crystal; symmetry; system; theory; remark; result; measured
K2NiF4-type Ca2SiO4; I4/mmm; -; PBEsol; -; E_form -3.03 eV atom⁻¹; Ca2SiO4 (β, P21/c): formation enthalpy = -538 kcal/mol (single crystal, 298 K)
In2TeS4; I4/m; -; HSE06; -; mean atomic volume 27.4 Å³ per atom; -
AgInSnTe4; I-4; Pb substituting for Sn, 1 in 5; rev-vdW-DF2; doubtful: it includes the strain energy of another functional's geometry; substitutional energy 0.55 eV; -
Ag1 Pd4 Sr1; No. 216; -; HSEsol; -; electronic density of states near the Fermi level (within about 0.4 eV) 0.459 states/eV per atom; -
Hf4Ti2SiGe3; Amm2; -; PBEsol; -; "electronic density of states near the Fermi level (within about 0.4 eV) 0.776 states/eV per atom; isotropic shear modulus μ (Hill approximation) 97.22 GPa; isotropic Young's modulus in the Voigt–Reuss–Hill (VRH) scheme 239.1 GPa; maximum zone-centre phonon frequency ω_max of the modelled cell 379.4 cm^-1; mixing energy relative to Hf2TiSi2 and Hf2TiGe2 in the P4/mbm structure 0.808 meV atom⁻¹; Poisson's ratio (Voigt–Reuss–Hill average) 0.230"; -
Au2 Pd1 Zn2; No. 166; neutral vacancy on the gold sublattice, supercell size: 35 atoms; optB86b-vdW; -; electronic density of states near the Fermi level (within about 0.4 eV) 0.256 states/eV per atom; -
Cr1 Mo2 N4 Ru1; No. 156; -; LDA; -; electronic density of states near the Fermi level (within about 0.2 eV) 0.618 states/eV per atom; -
O8 Si1 Ti3; No. 156; -; LDA; -; calculated band-gap energy 3.32 eV; -
Ge7 Ta10; No. 162; -; r²SCAN-L; doubtful: it includes the strain energy of another functional's geometry; E_form -0.25 eV atom⁻¹; -
B6 Hf1 V2; No. 191; -; PBEsol+DMFT; -; "largest screened d-shell local moment in the paramagnetic phase 0.245 Bohr magnetons; maximum instantaneous local moment of a d shell 1.796 Bohr magnetons; mass enhancement factor 1.238"; -
Ag2 Cd1 S4 Si1; No. 31; mercury dopant on a cadmium site, 1 of 4 replaced; PET-OMat-S (machine-learned potential); -; substitutional energy 1.05 eV; -
As2 Pb1 Pd7; No. 69; -; MACE-MPA-0 (machine-learned potential); -; mean atomic volume 17.3 Å³ per atom; -
Ag5 Pt3; No. 123; (110) surface plane, 4.0 Å thin film; PBEsol; -; work function Φ 5.09 eV; -
CoNi3Cu2; P3m1; -; PET-OMat-S (machine-learned potential); -; E_form 0.01 eV atom⁻¹; -
Co1 Ni1 Si3 Ta1; No. 160; -; LDA; doubtful: the average over energy may be far from the value at the Fermi level itself, and can even change the other way; electronic density of states near the Fermi level (within about 0.4 eV) 0.273 states/eV per atom; -
Ir2 La3 Pt1 Sn3; No. 189; (10-10) surface plane, 19.4 Å thin film; r2SCAN; -; electronic density of states near the Fermi level (within about 0.2 eV) 0.502 states/eV per atom; -
Al3 Au2 Cu1 Hf3; No. 189; -; PET-MAD-S 1.6 (machine-learned potential); -; "stiffness matrix element C44 100.4 GPa; Poisson's ratio (Voigt–Reuss–Hill average) 0.302; longitudinal wave velocity of the polycrystalline aggregate 4.476 km s⁻¹; transverse wave speed cT in a polycrystalline solid 2.386 km s⁻¹; elastic-constant Debye temperature TD 306.8 K"; -
Cl4 Cs1 H2 Rb1; No. 97; (100) surface plane, 10.7 Å thin film; PET-MAD-S 1.6 (machine-learned potential); -; surface energy σ 0.12 J m⁻²; -
VMoC; P3m1; Re substituting for Mo, 16.7% Re; r2SCAN; -; electronic density of states near the Fermi level (within about 0.4 eV) 0.474 states/eV per atom; -
Mg1 Pb1 Se3 Sn1; No. 156; (11-20) surface plane, 4.1 Å thin film; PBEsol; -; surface energy σ 0.24 J m⁻²; -
Ag3 Al8 Ir2 Ni2 Pt1; No. 38; -; PET-OMat-S (machine-learned potential); -; E_form -0.49 eV atom⁻¹; -
O6 Th1 Zr2; No. 12; -; r2SCAN; -; static dielectric constant κ 18.1; -
Ga2 V1 Zr6; No. 189; (10-10) surface plane, 19.6 Å thin film; r2SCAN; -; surface energy σ 1.79 J m⁻²; -
Ag1 Rh1 Te4; No. 10; (100) surface plane, 20.5 Å thin film; r²SCAN+SOC; doubtful: it includes the strain energy of another functional's geometry; surface energy σ 0.27 J m⁻²; -
BaSiF6 (barium hexafluorosilicate); No. 225; (110) surface plane, 9.0 Å thin film; r2SCAN; -; surface energy σ 0.53 J m⁻²; -
rhombohedral lanthanum ferrite; No. 167; calcium dopant on a lanthanum site, 25% Ca substitution; HSE06; -; "electronic density of states near the Fermi level (within about 0.4 eV) 0.095 states/eV per atom; spin polarization near the Fermi level 100 %; total spin magnetic moment of the cell 19 Bohr magnetons; largest atomic spin magnetic moment 4.056 Bohr magnetons"; -
Ga1 In1 Na2 Se4; No. 82; (100) surface plane, 16.8 Å thin film; r2SCAN; -; calculated band-gap energy 1.76 eV; -
Sc3Ga3Al2N8; C2/m; As substituting for N (site 2 of 5), 1 in 24; PBEsol; -; "calculated largest gap near EF 1.338 eV; calculated energy gap between occupied and unoccupied states 1.338 eV"; -
Ta2 Ti1 W8; No. 12; -; LDA; doubtful: it includes the strain energy of another functional's geometry; E_form -0.07 eV atom⁻¹; -
WPt3; Pmmn; neutral W vacancy, 32-atom cell; r2SCAN; -; electronic density of states near the Fermi level (within about 0.4 eV) 0.630 states/eV per atom; -
ordered Ta0.75Nb1.25N3; No. 6; -; HISS; doubtful: it includes the strain energy of another functional's geometry; mixing energy relative to Ta2N3 and Nb2N3 in the Pnma structure -6.275 meV atom⁻¹; -
La2 Mo1 O6; No. 14; neutral molybdenum-on-lanthanum antisite, supercell size: 36 atoms; PBEsol; -; total spin magnetic moment of the cell 3 Bohr magnetons; -